ScCr(BO3)2 (R-3, No. 148); r2SCAN+U; modulus of rigidity 101 GPa; elastic modulus (E) 257 GPa
CoIr2SeS3 (R-3m, No. 166); r2SCAN+rVV10; modulus of rigidity 53 GPa; elastic modulus (E) 137 GPa
Mg2CdZn2Se5 (Imm2, No. 44); r2SCAN+rVV10; modulus of rigidity 20 GPa; elastic modulus (E) 55 GPa
Y3CN (Imm2, No. 44); DFT (r2SCAN); modulus of rigidity 74 GPa; elastic modulus (E) 177 GPa
Lu2ScAlO6 (P2_1/c, No. 14); DFT (r2SCAN); modulus of rigidity 106 GPa; elastic modulus (E) 270 GPa
Cu2V2O7 (Pnma, No. 62); r2SCAN+U; modulus of rigidity 29 GPa; elastic modulus (E) 73 GPa
ZnIn4P4Te (R3m, No. 160); DFT (r2SCAN); modulus of rigidity 19 GPa; elastic modulus (E) 50 GPa
Mg3BiSb5 (I2_12_12_1, No. 24); r2SCAN+rVV10; modulus of rigidity 13 GPa; elastic modulus (E) 34 GPa
Ni3ZnAl2 (P4/mmm); DFT (r2SCAN); modulus of rigidity 66 GPa; elastic modulus (E) 177 GPa
α-VO(SO4) (P4/n); r2SCAN+U; modulus of rigidity 48 GPa; elastic modulus (E) 112 GPa
SrCr2O4 (Pnma, No. 62); DFT (r2SCAN); modulus of rigidity 107 GPa; elastic modulus (E) 268 GPa
Cu3ZnS3Cl (R3m, No. 160); DFT (r2SCAN); modulus of rigidity 17 GPa; elastic modulus (E) 46 GPa